Calculated properties

Q: What does DFT-HSE06 give for Ba3SSe2 (space group Immm)?
A: The atomic volume is 35.2 Å³/atom.

Q: What does DFT (LDA) give for BeMgO2 (space group I-42d)?
A: The stiffness matrix element C33 is 164.6 GPa, the stiffness matrix element C44 is 134.2 GPa, the isotropic Poisson ratio (VRH) is 0.314, the longitudinal sound speed in the polycrystalline material is 9.218 km/s, the polycrystalline transverse sound velocity is 4.803 km/s and the Debye temperature from elastic constants is 776.9 K.

In the lab, unstrained CoPd (Fm-3m) shows a saturation moment per atom of 1.16 μB (extrapolated to 0 K and infinite field, magnetic induction).
Task: estimate the DFT (LDA) result for CoPd (space group Pmma) (+3% biaxial strain in the (001) plane).
Answer: total magnetic moment per atom 1.10 μB per atom

Task: estimate the DFT-PBEsol result for SrCaIrGaO6 (space group Cm) (+1% uniaxial strain along [001]).
Answer: atomic volume 11.6 Å³/atom

Experiment gives SiO2 (phase not stated) a band gap of 9.0 eV (indirect).
Q: What does DFT-r2SCAN give for beta-cristobalite SiO2 (space group I-42d)?
A: The computed Eg is 6.56 eV.

Q: What does rVV10 give for HfZrVS6 (space group Cm) (spins alternating (001) planes)?
A: The mass per unit volume is 4.433 g/cm^3 and the nearest-neighbor distance averaged over all atoms is 2.478 angstrom.

Q: What does r2SCAN+D3(BJ) give for C4H8N10O8 (space group P-1) (at 4.5 GPa) (remark: doubtful)?
A: The electron effective mass m* is 3.90 m0.

Task: estimate the DFT-PBEsol result for NbPd (space group P2/m).
Answer: N(E) within ~0.2 eV of EF 0.708 states/eV per atom

Task: estimate the SevenNet-0 (machine-learned potential) result for TiGaBr6 (space group R-3).
Answer: atomic volume 29.1 Å³/atom

Task: estimate the DFT-r2SCAN result for Rb2AgAuH6 (space group I4/mmm).
Answer: bulk elastic modulus 16 GPa

Q: What does DFT (LDA) give for MnPd2 (space group Cmcm) (remark: not the ground state; doubtful: it includes the strain energy of another functional's geometry)?
A: The E_f is 0.04 eV/atom.

Task: estimate the PET-OMat-S (machine-learned potential) result for Ti2VMoC4 (space group C2/m).
Answer: frequency of the lowest Γ-point optical mode (negative values denote imaginary frequencies) 153.3 cm^-1